{"formula": "SiH3(NMe2) adsorbed on Si(100)-(2×1), with one F on each dimer atom", "case": "coverage 0.85 per nm², reacted: split into SiC2H8NF (with F from the surface, unbound) and H (on Si), 1 Si-H bond opened", "xc": "r2SCAN+rVV10", "remark": "not checked against measurements; other products may be lower", "adsorption energy of the reacted state relative to the gas-phase molecule (negative if exothermic) [eV]": -1.20}
{"formula": "hexafluorobutadiene adsorbed on dried amorphous SiO2, with strained, exposed Si and 1.4 free OH per nm²", "case": "coverage 0.69 per nm², reacted: 1 of its C on 1 O, 1 of its C on 1 Si, inserted into a surface bond, and in the surface 1 Si-O bond opened", "xc": "ωB97M-V//r2SCAN+rVV10", "remark": "the same calculation in r2SCAN+rVV10 missed its lab check; one small patch, and a learned potential made the glass; the surface is metastable, as it has a lower form; other products may be lower", "adsorption energy of the reacted state relative to the gas-phase molecule (negative if exothermic) [eV]": -2.10}
{"formula": "HBr on fluorinated m-HfO2(001) (7.6 bridging F/nm²)", "case": "coverage 0.95 per nm², reacted: split into Br (on Hf) and H (on O), 1 Br-H bond opened", "xc": "rev-vdW-DF2//r2SCAN+rVV10", "remark": "not checked against measurements; one of several forms of this termination; the surface is metastable, as it has a lower form; other products may be lower", "adsorption energy of the reacted state relative to the gas-phase molecule (negative if exothermic) [eV]": -1.17}
{"formula": "adsorbed SiCl4 on bare Ir(111)", "case": "coverage 0.98 per nm², reacted: split into SiCl3 (on Ir) and Cl (on Ir), 1 Si-Cl bond opened", "xc": "vdW-DF2", "remark": "the same calculation in r2SCAN+rVV10 missed its lab check; other products may be lower", "adsorption energy of the reacted state relative to the gas-phase molecule (negative if exothermic) [eV]": -1.07}